Computed values

Within DFT-LDA, AsLiSSe in Cm, monoclinic is found to have a volume per atom of 18.9 Å3/atom.

Within mBJ, Cd$_{3}$Hg$_{2}$Se$_{5}$ in Imm2, orthorhombic is found to have a theoretical smallest valence-to-conduction band gap at the same k-point of 1.074 eV.